DFT results

Formula; Symmetry; System; Method; Remark; Vacancy–solute binding energy, positive for attraction [eV]
Al3Sc; Pm-3m, No. 221; Cd diffusing by the vacancy mechanism, on the Al sublattice, in a pair with one Al vacancy; RPBE on r²SCAN geometries; not checked against measurements; 0.03
WC; P-6m2, No. 187; Zn diffusing by the vacancy mechanism, on the W sublattice, in a pair with one W vacancy; optB86b-vdW on r²SCAN geometries; not checked against measurements; 0.60
Ni2Si; Pnma, No. 62; Ta diffusing by the vacancy mechanism, substitutional on the Ni site, paired with a Ni vacancy, b < a < c setting; optB86b-vdW on r²SCAN geometries; not checked against measurements; 0.25
NbSi2; P6_222, No. 180; Y diffusing by the vacancy mechanism, on the Nb sublattice, in a pair with one Nb vacancy; optB86b-vdW on r²SCAN geometries; not checked against measurements; 0.24